a rearranged form of α-cristobalite SiO2(101) with NH2, after adsorbing 0.6 HCl per nm², 1.63 nm² cell / HSE06//r2SCAN+rVV10 (remark: the surface is metastable, as it has a lower form) / vacuum level offset between the modified and unmodified surfaces (modified minus unmodified), referenced to the bulk-like region of the slab: 1.02 eV
reconstructed fluorinated rutile TiO<sub>2</sub>(110) with terminal and bridging F, after replacing 3.5 O per nm² by 2 F each, 1.15 nm² surface cell / HSE06//r2SCAN+rVV10 (remark: a rebuilt layer, which a real surface needn't reach; sensitive to the slab's thickness) / vacuum level offset between the modified and unmodified surfaces (modified minus unmodified), referenced to the bulk-like region of the slab: -0.13 eV
rutile SnO<sub>2</sub>(110) hydroxylated with 4.7 terminal + 4.7 bridging OH nm⁻², with 9.3 OH nm⁻² exchanged for Br, 1.29 nm² surface cell / HSE06//r2SCAN+rVV10 (remark: its electronic state is in doubt; sensitive to the slab's thickness) / vacuum level offset between the modified and unmodified surfaces (modified minus unmodified), referenced to the bulk-like region of the slab: 0.31 eV
bare buckled-dimer Ge(100), p(2×2) cell, following iodine adsorption to 3.1 × 10¹⁴ cm⁻², 1.28 nm² surface cell / HSE06//r2SCAN+rVV10 (remark: r2SCAN+rVV10 missed its lab check on level shifts) / vacuum level offset between the modified and unmodified surfaces (modified minus unmodified), referenced to the bulk-like region of the slab: 0.60 eV
initially bare 4H-SiC(11-20) after adsorption of 3.7 H per nm², 1.07 nm² surface cell / HSE06//r2SCAN+rVV10 (remark: r2SCAN+rVV10 missed its lab check on level shifts) / vacuum level offset between the modified and unmodified surfaces (modified minus unmodified), referenced to the bulk-like region of the slab: -0.31 eV
SrO-terminated tetragonal SrTiO<sub>3</sub> (001), bare before modification, with 2.5 O/nm² substituted by 2 F each, 1.21 nm² surface cell / rev-vdW-DF2//r2SCAN+rVV10 / vacuum level offset between the modified and unmodified surfaces (modified minus unmodified), referenced to the bulk-like region of the slab: 1.81 eV
GaN(0001) (0.75 ML OH and 0.25 ML H<sub>2</sub>O filling the Ga top sites) + 5.7 HF adsorbed per nm², 1.05 nm² surface cell / RPBE//r2SCAN+rVV10 (remark: a rebuilt layer, which a real surface needn't reach; the polar slab has an unscreened field; the starting surface has a lower form) / vacuum level offset between the modified and unmodified surfaces (modified minus unmodified), referenced to the bulk-like region of the slab: 0.79 eV
initially bare InP(110), after adsorbing 8.2 O per nm², 1.47 nm² cell / HSE06//r2SCAN+rVV10 (remark: a rebuilt layer, which a real surface needn't reach; r2SCAN+rVV10 missed its lab check on level shifts) / vacuum level offset between the modified and unmodified surfaces (modified minus unmodified), referenced to the bulk-like region of the slab: 0.19 eV
β-Si3N4(10-10) with 4.5 NH2 and 4.5 NH per nm², after adsorbing 6.0 HF per nm², 1.32 nm² cell / rev-vdW-DF2//r2SCAN+rVV10 / vacuum level offset between the modified and unmodified surfaces (modified minus unmodified), referenced to the bulk-like region of the slab: -0.03 eV
initially bare Si(111), with adatoms and rest atoms (2×2), after adsorbing 5.9 HF per nm², 1.53 nm² cell / HSE06//r2SCAN+rVV10 (remark: a rebuilt layer, which a real surface needn't reach; r2SCAN+rVV10 missed its lab check on level shifts) / vacuum level offset between the modified and unmodified surfaces (modified minus unmodified), referenced to the bulk-like region of the slab: 0.72 eV
originally bare (010) face of alpha-MoO<sub>3</sub> after uptake of 1.5 HCl molecules per square nanometer, 1.29 nm² surface cell / HSE06//r2SCAN+rVV10 (remark: the slab may be too thin) / vacuum level offset between the modified and unmodified surfaces (modified minus unmodified), referenced to the bulk-like region of the slab: 0.01 eV
initially clean Cu<sub>2</sub>O(111) with 4.8 adsorbed HBr molecules per nm², 1.24 nm² surface cell / HSE06//r2SCAN+rVV10 (remark: a rebuilt layer, which a real surface needn't reach) / vacuum level offset between the modified and unmodified surfaces (modified minus unmodified), referenced to the bulk-like region of the slab: 0.95 eV